First-principles data

## Rb$_2$Sr$_2$(CO$_3$)$_3$ (I2$_1$3, cubic)
r2SCAN results
avg. Bader charge (Rb): 0.89 e
avg. Bader charge (Sr): 1.69 e
avg. Bader charge (C): 2.32 e
avg. Bader charge (O): -1.34 e

## TlHgAsS3 (Cmce)
r²SCAN+rVV10 shifted to the HSE06 gap results
long-wavelength index of refraction: 2.73
optical dielectric constant: 7.46
n at 589 nm: 3.02
static electronic birefringence: 0.025
589 nm birefringence: 0.090
direct absorption onset at α = 1 μm⁻¹: 2.49 eV

## Gd$_3$Si$_2$S$_8$Br (C2/c, monoclinic)
r2SCAN results
ΔE$_f$: -1.67 eV per atom

## Sr$_4$MgTi$_3$O$_{12}$ (Im$\bar{3}$m, cubic)
r2SCAN results
Im ε$_{inter}$ at ħω = 0.5 eV: 6.5
Im ε$_{inter}$ at ħω = 0.75 eV: 1.7
Im ε$_{inter}$ at ħω = 1 eV: 0.67
Im ε$_{inter}$ at ħω = 1.25 eV: 0.34
Im ε$_{inter}$ at ħω = 1.5 eV: 0.30
Im ε$_{inter}$ at ħω = 2 eV: 0.14